Calculated properties

- Ta3Nb5N8 [P3m1]: r2SCAN formation energy -1.37 eV/atom
- Cd5SeTe4 [I-4]: PBE formation energy -0.45 eV/atom